{"formula": "As₂GeSi", "sg": "#160", "xc": "r2SCAN+rVV10, without spin-orbit coupling, at 300 K", "density-of-states mass of the electrons [mₑ]": 0.70, "density-of-states mass of the holes [mₑ]": 0.41}